formula & symmetry & case & functional & remark & result \\
\hline
face-centered cubic palladium & - & substitutional Ni impurity, 1 out of 27 & optB88-vdW & doubtful & DOS within ~0.4 eV of E$_F$ 1.598 states/eV per atom \\
rhenium molybdenum oxide (ReMoO$_6$) & P4mm, tetragonal & Ta at the Mo position, 1 out of 4 & DFT-PBE & - & DOS within ~0.4 eV of E$_F$ 0.164 states/eV per atom \\
tantalum vanadium oxide (TaVO$_4$) & Cmmm, orthorhombic & neutral vacancy on the Ta sublattice, 24 atoms/cell & DFT-PBEsol & - & DOS within ~0.4 eV of E$_F$ 0.287 states/eV per atom; spin polarization around the Fermi energy 86.43 %; M$_{tot}$ per cell 3 Bohr magnetons; maximum spin magnetic moment on a single atom 0.654 Bohr magnetons \\
ordered CdS$_{0.5}$Se$_{0.5}$ & P4/mmm, tetragonal & - & MS2 & doubtful & DOS within ~0.4 eV of E$_F$ 0.064 states/eV per atom \\
Ga$_3$AlN$_3$P & P3m1, trigonal & - & DFT-PBE & - & DOS within ~0.4 eV of E$_F$ 0.064 states/eV per atom \\
Hf7TiC4N4 & Pmm2 & - & r²SCAN+rVV10 & - & DOS within ~0.4 eV of E$_F$ 0.180 states/eV per atom \\
copper tin oxide (CuSnO$_2$) & Pm, monoclinic & - & DFT (LDA) & - & DOS within ~0.4 eV of E$_F$ 0.350 states/eV per atom \\
silver indium ditelluride & R-3m, rhombohedral & - & DFT-r2SCAN & - & DOS within ~0.4 eV of E$_F$ 0.426 states/eV per atom \\
Ni$_5$AuZn$_6$ intermetallic & Pmmm, orthorhombic & - & DFT-PBEsol & - & DOS within ~0.4 eV of E$_F$ 0.352 states/eV per atom \\
TaMo$_2$CuAl$_7$ intermetallic & Cm, monoclinic & - & PW91 & - & DOS within ~0.4 eV of E$_F$ 0.410 states/eV per atom \\
iridium platinum oxide (IrPtO$_4$) & Cmmm, orthorhombic & Cl at the O position (next to 1 Ir and 2 Pt), 1 out of 16 & DFT-PBEsol & - & DOS within ~0.4 eV of E$_F$ 0.548 states/eV per atom \\
ruthenium monoaluminide & R-3m, rhombohedral & - & DFT-r2SCAN & - & DOS within ~0.4 eV of E$_F$ 0.722 states/eV per atom \\
titanium rhenium silicide (TiReSi) & P-62m, hexagonal & neutral vacancy on the Ti sublattice, 27 atoms/cell & r²SCAN+D3(BJ)-ATM & - & DOS within ~0.4 eV of E$_F$ 0.464 states/eV per atom \\
tantalum tungsten carbide (Ta$_3$W$_2$C$_5$) & Immm, orthorhombic & - & DFT-PBEsol & - & DOS within ~0.4 eV of E$_F$ 0.386 states/eV per atom \\
Ti$_3$Co$_3$Si$_2$Ge & P-6, hexagonal & - & DFT-PBE & - & DOS within ~0.4 eV of E$_F$ 0.769 states/eV per atom; spin polarization around the Fermi energy 2.75 %; maximum spin magnetic moment on a single atom 0.135 Bohr magnetons \\
rhenium molybdenum oxide (Re$_3$MoO$_{12}$) & Im-3m, cubic & neutral vacancy on the O sublattice (next to 1 Mo and 1 Re), 32 atoms/cell & DFT-PBEsol & doubtful & DOS within ~0.4 eV of E$_F$ 0.246 states/eV per atom \\